Computed values

PET-MAD-S 1.6 (machine-learned potential) predicts that RaBiSbO6 [C2] has a mixing energy relative to RaBi₂O₆ and RaSb₂O₆ in the P3̄1m structure of -10.20 meV/atom. PBEsol gives P_O (next to 2 Cu and 1 V) in MgCu₂V₂O₈ [#12] (1/16 substitution) (remark: not the ground state) a lattice constant a of 9.999 Å, a unit cell dimension b of 5.661 Å, a c lattice constant of 6.009 Å, an average nearest-neighbor distance at the 3-coordinate dopant site of 2.232 Å and a ΔV_atom/V_atom of -1.072 %. AM05 predicts that Sc6In2N [Fm-3m] has a N(E) within ~0.4 eV of EF of 0.905 states/eV per atom. MS1 predicts that a neutral Y interstitial in rock-salt YP [Fm-3m] (32-atom cell, Y-rich) (remark: doubtful: it includes the strain energy of another functional's geometry) has an E_f of 4.4 eV. MVS predicts that Cr_Mn (site 1 of 2) in Mn₂Fe₃ [#123] (dopant: Cr, 12.5%) has a N(E) within ~0.4 eV of EF of 0.917 states/eV per atom, an electron spin polarization in an energy window around EF of -41.74 %, a total magnetization of the cell of 62.77 μB and a largest single-site spin moment (m_max) of 3.568 μB. r²SCAN predicts that Sc_Y× (site 3 of 3) in Y₃Sc₂GaN₆ [#8] (36-atom supercell, elemental reference states) has an E_f of -0.3 eV. HSE06 predicts that a slab cut parallel to the (001) plane of Mg₅TiIr₆ (thickness ≈ 13 Å, indexed as {110} in the underlying cubic cell, In substituted for the outermost Mg) has a N(E) within ~0.2 eV of EF of 0.324 states/eV per atom. mBEEF predicts that Cu_Al (site 2 of 2) in Al₄Zr₂C₅ [#12] (1/12 substitution) has a N(E) within ~0.4 eV of EF of 0.252 states/eV per atom.